- Sn6Si3Ge [R3m], at 6 GPa: DFT (r2SCAN) lowest ω<sub>opt</sub>(Γ) (< 0 if imaginary) 26.56 cm-1
- Be2TeO [Cm]: DFT (PBEsol) V/N 16.3 A^3/atom
- monoclinic Sr<sub>2</sub>ZnO<sub>2</sub>Br<sub>2</sub> [C2/m], +0.5% (100) biaxial strain: hybrid DFT (HSE06) theoretical band-gap energy 5.09 eV
- CaRhZn5 [P4/mmm]: PBEsol+DMFT theoretical band-gap energy 0.00 eV